{"formula": "C2CaRhRu", "sg": "I-4m2, #119", "xc": "PBEsol", "compression modulus [GPa]": 125}
{"formula": "GaSi2Y2", "sg": "Immm, #71", "xc": "HSE06", "electronic DOS in a window of about ±0.2 eV centered on the Fermi energy [states/eV per atom]": 0.401}
{"formula": "SrZrP2O8", "sg": "P-1", "xc": "LC-ωPBE", "calculated largest energy gap near the Fermi level [eV]": 12.02, "calculated HOMO-LUMO gap [eV]": 12.02}
{"formula": "(110)-oriented IrTi3 surface", "sg": "Fm-3m, #225", "case": "8.8 Å thick film", "xc": "PET-OMAD-S (machine-learned potential)", "specific surface energy [J/m^2]": 2.0}
{"formula": "stannite Cu2MgSe4Sn", "xc": "LDA", "calculated largest energy gap near the Fermi level [eV]": 0.543, "calculated HOMO-LUMO gap [eV]": 0.034}
{"formula": "As2Au4Ba", "sg": "C2/m, #12", "xc": "PBEsol", "remark": "without LO-TO splitting", "highest-frequency Γ mode without LO–TO splitting [cm^-1]": 213}
{"formula": "Y2ZrAs3", "sg": "I4/mmm", "case": "(110) surface, 11.3 Å film", "xc": "PBEsol", "calculated energy gap [eV]": 0.0}
{"formula": "YFe4Si2", "sg": "P42/mnm", "case": "(100) surface, 3.5 Å film", "xc": "HSE06", "calculated energy gap [eV]": 0.0}
{"formula": "Zn3Se2Te", "sg": "I-4m2", "case": "(100) surface, 6.1 Å film", "xc": "r²SCAN+SOC", "EA [eV]": 3.5}
{"formula": "NbSe8Zn7", "sg": "P-4m2, #115", "case": "distant dopant pair", "xc": "PBEsol", "remark": "doubtful: the cells may be in different spin or electronic states, so their differences needn't come from the stated change", "E(pair) − E(isolated defects) [eV]": -0.300}
{"formula": "(10-10)-oriented Ag2Mg3Rh surface", "sg": "P-3m1, #164", "case": "11.8 Å thick film", "xc": "mTASK", "electronic DOS in a window of about ±0.2 eV centered on the Fermi energy [states/eV per atom]": 0.329}
{"formula": "Al4AsPSb2", "sg": "Amm2, #38", "xc": "PBEsol", "a-axis length [Å]": 4.144, "lattice parameter b [Å]": 8.285, "c-axis lattice parameter [Å]": 11.73}
{"formula": "AgCa2Y", "sg": "P4mm, #99", "case": "Va_Y^{0} defect, 32-atom cell, μi = μi(pure element)", "xc": "MS-B86bl", "remark": "doubtful: it includes the strain energy of another functional's geometry", "formation enthalpy [eV]": 1.1}
{"formula": "BaMgN4", "sg": "C2, #5", "xc": "r²SCAN", "theoretical density [g/cm3]": 3.935, "mean distance to the closest neighbouring atom [Å]": 1.619, "average distance from Mg to its 10 nearest neighbors [Å]": 2.658}
{"formula": "(110)-oriented Pd3Sc2Zr surface", "sg": "P4/mmm, #123", "case": "4.6 Å thick film", "xc": "PBEsol", "calculated energy gap [eV]": 0.0}
{"formula": "CCoLa", "sg": "P42/mmc, #131", "case": "H_i^{0} defect, cell size N_atoms = 24", "xc": "HSE06", "electronic DOS in a window of about ±0.4 eV centered on the Fermi energy [states/eV per atom]": 0.351}
{"formula": "La5Ag4Sn", "sg": "P4/mmm", "xc": "HSE06", "calculated energy gap [eV]": 0.0}
{"formula": "Bi2Ca3O2Sr2", "sg": "P-4m2, #115", "xc": "r²SCAN", "calculated energy gap [eV]": 1.0}
{"formula": "wolframite-type scandium tantalate", "sg": "P2/c, #13", "case": "Li_Sc defect, site fraction 1/4", "xc": "r²SCAN", "a-axis length [Å]": 4.782, "lattice parameter b [Å]": 5.770, "c-axis lattice parameter [Å]": 5.140, "mean distance between the dopant and its 6 nearest neighbours [Å]": 2.141, "change in average atomic volume [%]": 0.787}
{"formula": "Fe2Co3", "sg": "P-6m2", "case": "Ir substituting for Co (site 4 of 4), 16.7% Ir", "xc": "PBEsol+DMFT", "largest screened d-shell local moment in the paramagnetic phase [μB]": 1.333, "highest instantaneous on-site magnetic moment of the d electrons [μB]": 2.242}
{"formula": "(11-20)-oriented AuGeLa surface", "sg": "P-6m2, #187", "case": "6.6 Å thick film", "xc": "PBEsol", "electronic DOS in a window of about ±0.2 eV centered on the Fermi energy [states/eV per atom]": 0.603}
{"formula": "CdAt3", "sg": "C2", "case": "neutral At vacancy (site 1 of 4), 32-atom cell", "xc": "r²SCAN", "average nearest-neighbor outward relaxation at the defect site [Å]": -0.387, "max. displacement of host atoms [Å]": 0.911}
{"formula": "Cu9In2Mg", "sg": "C2/m, #12", "case": "C_i^{0} defect, cell size N_atoms = 36", "xc": "vdW-DF2", "electronic DOS in a window of about ±0.4 eV centered on the Fermi energy [states/eV per atom]": 0.324}
{"formula": "Cd2HgSeTe2", "sg": "Cmc21, #36", "xc": "PBEsol", "remark": "doubtful: the gap is so narrow that the bands may be crossed or inverted", "calculated minimum vertical band gap [eV]": 0.132}
{"formula": "(010)-oriented AlGaNSb surface", "sg": "Cc, #9", "case": "7.5 Å thick film", "xc": "PBEsol", "E_vac − E_VBM [eV]": 4.5}
{"formula": "Ca2MnRh3", "sg": "R-3m, #166", "case": "Mn_Rh^{0} defect, 36-atom cell, μi = μi(pure element)", "xc": "MACE-MPA-0 (machine-learned potential)", "formation enthalpy [eV]": 1.0}
{"formula": "RaSrCdSb2", "sg": "Cmc21", "xc": "PET-MAD-S 1.6 (machine-learned potential)", "formation energy [eV per atom]": -1.0}
{"formula": "BiGeLiTe3", "sg": "P3m1, #156", "xc": "r²SCAN", "average volume per atom [Å³/atom]": 29}
{"formula": "(101)-oriented FeMn2V3 surface", "sg": "P4/mmm, #123", "case": "10.8 Å thick film", "xc": "PBEsol", "specific surface energy [J/m^2]": 3.5}
{"formula": "In2Sb4Se4Te5", "case": "Ge_Sb defect (site 3 of 4) in a sheet, 25% Ge-doped", "xc": "TASK", "calculated largest energy gap near the Fermi level [eV]": 0.851, "calculated HOMO-LUMO gap [eV]": 0.000}
{"formula": "Rh7In", "sg": "Fm-3m", "case": "Cd substituting for In, 1 in 4", "xc": "HISS", "electronic DOS in a window of about ±0.4 eV centered on the Fermi energy [states/eV per atom]": 0.624}
{"formula": "(311)-oriented fluorite-type PtSn2 surface", "sg": "Fm-3m, #225", "case": "5.8 Å thick film", "xc": "PET-OMAD-S (machine-learned potential)", "specific surface energy [J/m^2]": 0.9}